Calculated properties

According to r2SCAN+rVV10, F-43m ZnS(100) on Pca21 Bi2MoO6(100) has a work of separation per unit area of 1.14 J m-2, a shortest nearest-neighbor distance across the interface of 1.95 angstrom and an interface dipole barrier of 1.19 eV.